Computed values

Formula, Space group, System, Method, Remark, Result
V3Al, Pm-3n, -, BEEF-vdW, doubtful, lowest zone-center optical phonon frequency (negative if imaginary) 77.39 cm^-1
LaNiPtSi, No. 160, -, HSE06, -, calculated E_gap 0.0 eV
NbNiPt, C2/c, -, HSE06, -, volume 14 A^3/atom
C3NbVW, No. 107, -, PBEsol, -, N(E) within ~0.4 eV of EF 0.501 states/eV per atom; highest Γ-point phonon frequency of the simulation cell 743.0 cm^-1
Ba2N4TiZr, No. 99, -, LDA, doubtful, mean high-frequency relative permittivity 8.856; static refractive index n(0) averaged over directions 2.976
Si2TiV2, No. 127, -, SOGGA11, -, heat of formation -0.5 eV atom⁻¹
BrI5LiNa2Y, No. 1, -, r2SCAN+D3(BJ)-ATM, doubtful, directionally averaged hole effective mass (harmonic mean) 0.958 mₑ
AsCa4Ge, No. 123, in the unit cell of Ca4SnAs, PBEsol, -, product of resistivity and electron mean free path along the c direction 26.23 10⁻¹⁶ Ω m²